Simulation summary

| crystal | system | functional | remark | nitrogen 1s core-level shift (CLS) vs. the N atom with 2 C and one Si as nearest neighbours in the free SiMe2(NMe2)2 molecule [eV] |
|---|---|---|---|---|
| α-cristobalite SiO2 (101) with silanol number αOH = 4.9 nm⁻² (single silanols) | N atom (in C3H10NOSi; bonded to 2 C and Si; accepting an H bond from O) of the adsorbed product of the step O-SiMe2(NMe2)* + H2O → O-SiMe(NMe2)(OH)* + CH4 (earlier: SiMe2(NMe2)2 binds at O-H and loses NMe2 as HNMe2), coverage 0.61 per nm² | PBEsol ΔSCF on r2SCAN+rVV10 geometries | not checked against measurements; the product may have lower forms | 0.59 |